First-principles data

RuCp2 adsorbed on hydroxylated monoclinic HfO2(-111), with 2.3 terminal OH and 2.3 bridging OH per nm², adsorbed as the whole molecule, 0.76 per square nanometre by HSE06-D3//r²SCAN+rVV10 (remark: not checked against measurements) => E_ads (negative for stable adsorption) -0.90 eV
Si(OMe)4 adsorbed on α-cristobalite SiO2(101) with 4.9 single silanols per nm², adsorbed as the whole molecule, 0.61 per square nanometre by RPBE-D3//r²SCAN+rVV10 (remark: the same calculation in r2SCAN+rVV10 missed its lab check) => E_ads (negative for stable adsorption) -0.88 eV
TaCl₅ on beta-Si₃N₄ (0001) having 6.0 NH₂/nm² plus 6.0 NH/nm², adsorbed as the whole molecule, 0.67 per square nanometre by ωB97M-V//r²SCAN+rVV10 (remark: not checked against measurements; a bond of the surface opens) => E_ads (negative for stable adsorption) -1.70 eV
As(OEt)3 adsorbed on hydroxylated α-Al2O3(0001), with 15.3 bridging OH per nm², adsorbed as the whole molecule, 0.73 per square nanometre by rev-vdW-DF2//r²SCAN+rVV10 (remark: not checked against measurements) => E_ads (negative for stable adsorption) -0.99 eV
MeNH2 adsorbed on bare Mo(110), adsorbed as the whole molecule, 0.89 per square nanometre by RPA@PBEsol//r²SCAN+rVV10 (remark: not checked against measurements) => E_ads (negative for stable adsorption) -1.20 eV
AlH(CH₃)₂/Al-terminated RuAl(100) with an Ru precoverage of 22.3 nm⁻², supercell area of 1.07 nm² by optB88-vdW//rev-vdW-DF2 (remark: the same calculation in rev-vdW-DF2 missed its lab check on clean surfaces; a bond is so stretched that an adsorbate may be little more than its pieces; the program warned about an electronic state; an adsorbed state may be short-lived; it may split as it lands; the layer is metastable) => adsorption energy (negative values indicate binding) -4.04 eV, weakening of adsorption relative to the clean surface (positive if weaker) -2.07 eV
cod adsorbed on Rh(111), cod: 1,5-cyclooctadiene by optB88-vdW//rev-vdW-DF2 (remark: the same calculation in rev-vdW-DF2 missed its lab check) => adsorption energy (negative values indicate binding) -1.95 eV, ΔEf [CH₄(g)/H₂(g) reference] 6.17 eV
MoF3 adsorbed on Si-terminated Mo3Si(110) by optB88-vdW//rev-vdW-DF2 (remark: the same calculation in rev-vdW-DF2 missed its lab check) => adsorption energy (negative values indicate binding) -3.72 eV, formation energy (reference species: Mo(s), HF(g), H₂(g)) -2.55 eV